{"compound": "tetragonal tungsten disilicide (001) with a cubic SiC2N4(100) (distorted by relaxation) overlayer", "method": "r²SCAN+rVV10", "remark": "this method missed its lab check", "electronic permittivity of the film along the normal": 2.40}
{"compound": "Fm-3m HfO2(110), distorted by relaxation, on P42/mnm MoO2(100)", "method": "r²SCAN+rVV10", "remark": "this method missed its lab check", "electronic permittivity of the film along the normal": 4.93}
{"compound": "R-3c Ga2O3(0001) on Pm-3m RuAl(111), which rearranged", "method": "r²SCAN+rVV10", "remark": "carriers leaked into the film; this method missed its lab check", "electronic permittivity of the film along the normal": 4.12}
{"compound": "Pbca HfO2(011) on P63/mmc Ti(0001)", "method": "r²SCAN+rVV10", "remark": "this method missed its lab check", "electronic permittivity of the film along the normal": 4.80}